Computed values

crystal	space group	case	method	remark	result	lab value
KAsF4	C2	biaxial ε_∥ = +1.5%, (001) plane	r2SCAN+D3(BJ)-ATM	without LO-TO splitting	highest zone-center phonon frequency 618 cm-1	-
Ga3AlP2Sb2	R3m	lattice parameters set to Ga3AlAs2Sb2 values	DFT (r2SCAN)	-	lowest optical phonon at the zone centre (negative if imaginary) 45.75 cm⁻¹	-
germanium-III	-	under +2.25% shear between [110] and [001]	GFN1-xTB (tight binding)	-	calculated smallest direct gap 0.524 eV	-
HfTi2Ag3	P4/mmm	-	DFT (r2SCAN)	-	lowest optical phonon at the zone centre (negative if imaginary) 62.53 cm⁻¹	-
BaAs2N	C2/m	-	revTPSS	-	density of states within about 0.2 eV of the Fermi level 0.083 states/eV per atom	-
InGa5ScN7	R3m	-	hybrid DFT (HSE06)	-	mean electron effective mass 0.20 m_e	-
Ti2GaN	R-3m	-	PBEsol+DMFT	-	largest lasting moment of a d shell in the paramagnet 0.111 μB; largest instantaneous moment of a d shell 1.548 μB; mass enhancement of the quasiparticles 1.196	-
NaAgAl2S2Te2	C2	-	LAK	doubtful: it includes the strain energy of another functional's geometry	energy of mixing from AgAlSTe and NaAlSTe in the I212121 structure -6.441 meV/atom	-
RbLi2As	R3m	-	PET-OMat-S (machine-learned potential)	-	lowest optical phonon at the zone centre (negative if imaginary) 35.82 cm⁻¹; mean lattice thermal conductivity at 300 K 1.455 W/(m K); lattice thermal conductivity across the c axis at 300 K 1.806 W/(m K); lattice thermal conductivity along the c axis at 300 K 0.753 W/(m K); mean lattice thermal conductivity at 300 K with a single isotope of each element 1.472 W/(m K)	-
cubic aluminum antimonide	-	-	DD-RSH-CAM	-	calculated band gap 1.77 eV	band gap = 1.6 eV (zincblende, 0 K)
NaLiSrBr4	Cm	under 3 GPa pressure	DFT (r2SCAN)	without LO-TO splitting	highest zone-center phonon frequency 271 cm-1	-
Ag2Zn	I4/mmm	biaxial ε_∥ = -1.2%, (100) plane	DFT (r2SCAN)	-	density of states within about 0.2 eV of the Fermi level 0.269 states/eV per atom; mean Fermi velocity 11.95 10⁵ m/s; mean in-plane stress, positive in tension -0.984 GPa	-
MgHgCd2Te4	Cm	-	DFT (r2SCAN)	-	volume 35.0 Å³/atom	-
LaRuIrB2	I-4m2	lattice parameters set to LaRuCoB2 values	DFT (r2SCAN)	-	mean distance to the nearest neighbour 2.304 Å; mean distance from the Ir site to its 4 nearest neighbours 2.093 Å	-
Be2SeTe	I-42d	biaxial ε_∥ = +0.75%, (100) plane	hybrid DFT (HSE06)	-	calculated band gap 2.94 eV	-
Mg2Cd2Zn2Te5Se	C2	-	DFT (r2SCAN)	-	mean distance from Se to its 4 nearest neighbours 2.568 Å; mean distance from Te to its 4 nearest neighbours 2.763 Å	-